Computed values

## Sr3ZnO4 (I-42m)
r²SCAN results
directional harmonic mean hole mass ⟨1/mh*⟩⁻¹: 3.770 m₀

## CaSnC4N4S4 (C2)
HSE06 results
computed Eg (direct): 3.825 eV

## Ba2SrCaC4O12 (Pm)
PBEsol results
wavenumber of the lowest-lying optical phonon at the Brillouin zone centre (negative if imaginary): 52.53 cm-1
orientationally averaged electronic relative permittivity εr,∞: 2.872
n∞ (orientational average): 1.694

## Sc2HfN2 (R-3m)
PBEsol results
C33: 268.7 GPa
C44: 14.29 GPa
polarization-averaged intraband plasma energy: 2.645 eV
c-axis Drude plasma frequency: 1.911 eV
mean ρ0 × λ over crystal directions: 24.32 10⁻¹⁶ Ω m²
basal-plane resistivity scaling figure of merit (ρ0λ): 19.81 10⁻¹⁶ Ω m²